First-principles data

monoclinic ZrGa2Al3(0 0 1) surface (space group #15) (11.7 Å film) was studied in HSE06, where its density of states N(E) averaged over approximately EF ± 0.2 eV equals 0.266 states/eV per atom.

Within r2SCAN+D3(BJ), a free-standing 2D crystal of monoclinic KOsOCl4 (space group #12) (1 layer) (remark: doubtful) is found to have a density of states N(E) averaged over approximately EF ± 0.2 eV of 0.600 states/eV per atom, a DOS spin polarization near EF of -60.94 % and a maximum site-projected spin moment of 0.219 Bohr magnetons.

Within PBEsol, rhombohedral Co5Te6(10-11) surface (space group #148) (5.4 Å film) is found to have a density of states N(E) averaged over approximately EF ± 0.2 eV of 0.932 states/eV per atom.

Within r2SCAN, monoclinic Ru3CoNi2(0 1 0) surface (space group #8) (7.8 Å film) is found to have a density of states N(E) averaged over approximately EF ± 0.2 eV of 1.173 states/eV per atom, a DOS spin polarization near EF of -5.26 % and a maximum site-projected spin moment of 1.941 Bohr magnetons.

Within r2SCAN, the (010) surface of TiRuSi (space group Pnma) (5.9 Å film) is found to have a density of states N(E) averaged over approximately EF ± 0.2 eV of 0.682 states/eV per atom.

The (110) surface of La3Pt2Si4 (space group C2/m) (7.8 Å film) was studied in HSE06, where its density of states N(E) averaged over approximately EF ± 0.2 eV equals 0.443 states/eV per atom.

Within HISS, the (100) surface of Zr2ZnN (space group Cmcm) (4.9 Å film) is found to have a density of states N(E) averaged over approximately EF ± 0.2 eV of 0.746 states/eV per atom.

tetragonal Rh4Pt5Zn (space group #123) was studied in LDA, where its density of states N(E) averaged over approximately EF ± 0.2 eV equals 1.516 states/eV per atom.

Pt2ZnGe2 (space group P-3m1) was studied in HISS, where its density of states N(E) averaged over approximately EF ± 0.2 eV equals 0.267 states/eV per atom.

tetragonal RuCuAl3(1 1 0) surface (space group #107) (6.6 Å film) was studied in PBEsol (remark: doubtful), where its density of states N(E) averaged over approximately EF ± 0.2 eV equals 0.394 states/eV per atom.

Within r2SCAN, the (100) surface of MgLaRhGe2 (space group I-4m2) (10.4 Å film) is found to have a density of states N(E) averaged over approximately EF ± 0.2 eV of 0.564 states/eV per atom.

VO (space group P4/nmm) was studied in LDA+SOC, where its density of states N(E) averaged over approximately EF ± 0.2 eV equals 0.780 states/eV per atom.

Within PBEsol, mu-Ta6Co7(10-11) surface (12.3 Å film) is found to have a density of states N(E) averaged over approximately EF ± 0.2 eV of 1.275 states/eV per atom.

tetragonal CaSc4Zn5 (space group #123) was studied in r2SCAN, where its density of states N(E) averaged over approximately EF ± 0.2 eV equals 0.697 states/eV per atom.

orthorhombic LaPt (space group #63) was studied in GAM, where its density of states N(E) averaged over approximately EF ± 0.2 eV equals 0.821 states/eV per atom and its mean Fermi velocity ⟨vF⟩ equals 4.589 10⁵ m/s.

Within r2SCAN, tetragonal Sr2IrN2(0 0 1) surface (space group #139) (6.2 Å film) is found to have a density of states N(E) averaged over approximately EF ± 0.2 eV of 0.972 states/eV per atom.

Within vdW-DF-cx, monoclinic CaIrGaAl(0 0 1) surface (space group #12) (7.1 Å film) is found to have a density of states N(E) averaged over approximately EF ± 0.2 eV of 0.541 states/eV per atom.

Within TM, tetragonal YCo2Ga2 (space group #129) is found to have a density of states N(E) averaged over approximately EF ± 0.2 eV of 0.669 states/eV per atom.

orthorhombic Fe4Ni5(0 1 0) surface (space group #71) (8.8 Å film) was studied in PBEsol, where its density of states N(E) averaged over approximately EF ± 0.2 eV equals 1.139 states/eV per atom, its DOS spin polarization near EF equals -72.02 % and its maximum site-projected spin moment equals 2.903 Bohr magnetons.

Within BEEF-vdW, a film, in (110) orientation, of Pd2AgGa (about 8 Å thick, with Cu for the outermost Ag) (remark: doubtful) is found to have a density of states N(E) averaged over approximately EF ± 0.2 eV of 0.329 states/eV per atom.

Within optB88-vdW, tetragonal Hf5Rh4Cu(1 1 0) surface (space group #123) (9.2 Å film) is found to have a density of states N(E) averaged over approximately EF ± 0.2 eV of 0.699 states/eV per atom.

tetragonal Nb8Au (space group #139) was studied in r2SCAN+SOC, where its density of states N(E) averaged over approximately EF ± 0.2 eV equals 0.833 states/eV per atom.

Within r2SCAN, tetragonal ytterbium nickel borocarbide(1 0 0) surface (space group #139) (5.2 Å film) (remark: doubtful) is found to have a density of states N(E) averaged over approximately EF ± 0.2 eV of 0.822 states/eV per atom.

hexagonal GdCd3(0001) surface (space group #194) (4.9 Å film) was studied in r2SCAN, where its density of states N(E) averaged over approximately EF ± 0.2 eV equals 0.617 states/eV per atom, its DOS spin polarization near EF equals 7.66 % and its maximum site-projected spin moment equals 7.047 Bohr magnetons.